DFT results

When a (100) film of TiPt3 (about 8 Å thick) is calculated with GGA-PBEsol, the density of states within about 0.2 eV of the Fermi energy is 0.866 states/eV per atom.
We ran HSE06 on a (100)-oriented Cs2CdAsH surface (P2_1/m) (21.7 Å film) and found that its ionization potential is 2.5 eV.
When a tin-on-indium substitution (Sn(In)) in Sc2InC (R-3m) (1 in 7) is calculated with r²SCAN, the density of states within about 0.4 eV of the Fermi energy is 0.408 states/eV per atom.
We ran r²SCAN+SOC on a tin-on-bismuth substitution (Sn(Bi)) in Y4GeBiSe2 (P2/m) (1 in 4) and found that its density of states within about 0.4 eV of the Fermi energy is 0.242 states/eV per atom.
When a (001)-oriented CoCu8 surface (I4/mmm) (5.3 Å film) is calculated with HSE12s (remark: doubtful), the density of states within about 0.2 eV of the Fermi energy is 0.334 states/eV per atom.
We ran r²SCAN on a (110)-oriented Cs2TaBr2I4 surface (C2/m) (19.3 Å film) and found that its work function φ is 3.7 eV.
We ran r²SCAN on an arsenic-on-indium substitution (As(In)) in B1 InN (1 in 16) and found that its lattice constant a is 4.670 Å, its average bond length at the dopant site (6 nearest neighbors) is 2.361 Å and its ΔV/V (per-atom volumes) is 0.931 %.
When a tin-on-bismuth substitution (Sn(Bi)) in AuBiOS (Cmme) (1 in 8) is calculated with HSE06, the substitution energy is 0.4 eV.
We ran r²SCAN on a nickel-on-gold substitution (Ni(Au)) in A15 Ti3Au (12.5% Ni) and found that its density of states within about 0.4 eV of the Fermi energy is 1.046 states/eV per atom.
We ran r²SCAN on a tin-on-phosphorus substitution (Sn(P)) (4-fold site) in Sr2Zn2P3 (P-1) (1 in 12) and found that its substitution energy is 2.2 eV.
When a neutral Te vacancy (site 3 of 4) in Pb7Se3Te4 (P1) (42-atom cell) is calculated with r²SCAN, the calculated widest gap in the density of states around EF is 0.707 eV and the calculated gap between the highest occupied and lowest unoccupied levels is 0.707 eV.
When Ca2Au3Zn4Sn (C222) is calculated with r²SCAN, the lattice constant a is 6.022 Å, the b is 6.061 Å and the lattice constant c is 11.22 Å.
We ran r²SCAN+rVV10 on a molybdenum-on-tungsten substitution (Mo(W)) (site 1 of 4) in W4STe7 (P1) (1 in 8) and found that its substitution energy is -0.6 eV.
When a (100)-oriented MnB surface (Cmcm) (7.3 Å film) is calculated with PET-OMat-S (machine-learned potential), the E_surf is 3.3 J/m^2.
We ran HSE06 on a neutral Te vacancy in CuTe2Se2 (P-1) (30-atom cell) and found that its density of states within about 0.4 eV of the Fermi energy is 0.302 states/eV per atom.
We ran r²SCAN on a (100)-oriented LaZrNbN3 surface (P2_1/m) (11.2 Å film) and found that its E_surf is 2.2 J/m^2.
We ran LDA on a (110)-oriented Mn3Fe4 surface (C2/m) (7.6 Å film) and found that its total magnetic moment per atom is 1.5 Bohr magnetons per atom.
When a chromium-on-platinum substitution (Cr(Pt)) in Cr3Si-type V3Pt (1 in 8) is calculated with r²SCAN, the substitution energy is 1.3 eV.
When a niobium-on-germanium substitution (Nb(Ge)) in stannite-type Cu2ZnGeTe4 (1 in 5) is calculated with r²SCAN, the substitution energy is 0.1 eV.
We ran MS-PBEl on Ca2CoCu2O5 (Cmmm) (remark: doubtful: it includes the strain energy of another functional's geometry) and found that its heat of formation is -1.5 eV atom⁻¹.
We ran r²SCAN on a (001)-oriented Zr6Zn5In surface (Immm) (19.6 Å film) and found that its mean nearest-neighbour (NN) spacing is 2.882 Å, its height difference between the highest and lowest nuclei in the film is 18.22 Å and its shortest interatomic distance d_min is 2.826 Å.
When a (001)-oriented Sc3As2Se surface (Immm) (11.5 Å film) is calculated with GGA-PBEsol, the work function φ is 4.0 eV.
When Cu5Pt3Ni6 (Cm) is calculated with PET-OMat-S (machine-learned potential), the polycrystalline shear modulus in the Voigt-Reuss-Hill approximation is 67.70 GPa, the modulus of elasticity (Hill average) is 181.0 GPa, the max. Γ phonon freq. (computed cell) is 272.1 1/cm, the Voigt-Reuss-Hill Poisson ratio ν_VRH is 0.337, the aggregate compressional wave velocity VP is 4.772 km s⁻¹ and the transverse wave speed cT in a polycrystalline solid is 2.365 km s⁻¹.
We ran HSE12s on a thin film exposing the (110) face of V2Mo (about 11 Å thick, with Si for the outermost V) and found that its work function φ is 4.2 eV.